DFT results

According to r2SCAN meta-GGA, Ti2VAu (Ama2, #40) (remark: doubtful: the average over energy may be far from the value at the Fermi level itself, and can even change the other way) has a DOS within ~0.2 eV of EF of 0.788 states/eV per atom.
At the rVV10 level, 3R-NbS2 ([11-20]–[0001] shear strain: +3%) shows a DOS within ~0.2 eV of EF of 0.994 states/eV per atom, a mean Fermi velocity ⟨vF⟩ of 2.073 10⁵ m/s, a strain energy per atom of 0.499 meV atom⁻¹ and a τ_shear of 0.266 GPa.